[r²SCAN] LaGeSi (I4₁md): bulk modulus = 74 GPa
[r²SCAN] CuAl₃₁O₄₈ (R3): bulk modulus = 254 GPa